Calculated properties

Hf3Zr3CN5 in P2/m; PBEsol; unit cell dimension a 5.580 angstrom; cell parameter along the b axis 3.211 angstrom; cell length c 7.852 angstrom